Computed values

We ran r2SCAN + spin-orbit coupling on LiAuI2 [R-3m] and found that its spin-orbit-induced spin splitting in the valence band is 0.00 meV, its α (VB spin splitting) is 0.00 eV Å, its SOC-induced conduction-band spin splitting is 0.00 meV and its conduction band spin splitting parameter α_c is 0.00 eV Å.
We ran r2SCAN on RhPdB [C2/m, no. 12] and found that its imaginary part of the interband dielectric function at 0.5 eV is 61, its imaginary part of the interband dielectric function at 0.75 eV is 52, its imaginary part of the interband dielectric function at 1 eV is 40, its imaginary part of the interband dielectric function at 1.25 eV is 35, its imaginary part of the interband dielectric function at 1.5 eV is 25 and its imaginary part of the interband dielectric function at 2 eV is 19.
We ran r2SCAN+rVV10 on hafnium disulphide [R3̄m, no. 166] and found that its Bader partial charge averaged over Hf sites is 2.25 e and its Bader partial charge averaged over S sites is -1.12 e.
When NaErP₄O₁₂ [P2₁/c, no. 14] is calculated with r2SCAN shifted to the HSE06 gap (remark: 4f levels left out), the optical absorption edge at 1 μm⁻¹ (direct transitions only) is 8.30 eV, the computed absorption threshold measured from the band-gap energy is 0.61 eV, the optical absorption edge at 10 μm⁻¹ (direct transitions only) is 8.91 eV, the direct contribution to the absorption coefficient at 589 nm is 0.00 per μm and the theoretical maximum power conversion efficiency of a 0.5 μm thick solar cell from direct absorption is 0.0 %.
We ran r2SCAN on IrPd₄Pt₄ [I4/mmm, no. 139] and found that its computed band gap is 0.00 eV.
We ran r2SCAN on Bi₁₄MoO₂₄ [P1, no. 1] and found that its mean atomic volume is 17.1 Å³/atom.
When Rb₂UBr₅ [Pnma, no. 62] is calculated with r2SCAN+U, the unsigned on-site spin magnetic moment (U, w/ SOC) is 2.68 μ_B and the total spin magnetic moment with spin-orbit coupling is 2.90 μB per formula unit.
We ran r2SCAN on TiPt₂Au [Pmmn, no. 59] and found that its total DOS at the Fermi energy calculated with SOC is 0.41 per eV per atom.